crystal, symmetry, method, relative total energy (I41/amd phase taken as zero) [meV per atom]
copper monochloride (CuCl), Pm-3m, PBE+D3(BJ), 348.8
H2O, Cmc21, r²SCAN+D3(BJ), -10.82